Simulation summary

Crystal & Symmetry & Theory & Result \\
\hline
LaAc3Fe4O12 & R32 & r2SCAN+U & largest atom-resolved magnetic moment 3.92 μ_B; magnetisation μ$_{0M}$ 0.00 T; energetic preference for ferromagnetism over the lowest-lying alternative ordering -266 meV per magnetic atom \\
IrSeI & F-43m & r2SCAN+rVV10 & calculated E$_{gap}$ 1.3 eV \\
CaTiAsH & #129 & r2SCAN meta-GGA & average volume per atom 17 Å³/atom \\
Mn$_{2}$TaN$_{3}$ & #9 & r2SCAN meta-GGA & crystallographic density D$_{x}$ 7.13 g/cm^3; crystal binding energy relative to isolated atoms 5.68 eV atom⁻¹ \\
AgFe$_{3}$O$_{6}$ & #12 & r2SCAN+U & crystallographic density D$_{x}$ 4.93 g/cm^3; energy relative to the most stable decomposition products 163 meV per atom \\
Cs2Os2O9 & P1 & r2SCAN meta-GGA & average volume per atom 20 Å³/atom \\
KInSn$_{2}$Se$_{6}$ & #1 & r2SCAN+rVV10 & average volume per atom 31 Å³/atom \\
gamma-MnO$_{2}$ & #12 & GGA-PBE & total magnetic moment per atom 0.0 μ_B/atom \\